We ran DFT-PBE on MgZnO2 in P-4m2, no. 115 (under biaxial strain of +1% in the (001) plane, other dimensions fixed) (remark: without LO-TO splitting) and found that its highest zone-center phonon frequency is 499 cm-1.
We ran DFT-PBEsol on CoPt2RuSi4 in Pm, no. 6 and found that its formation energy is -0.72 eV/atom.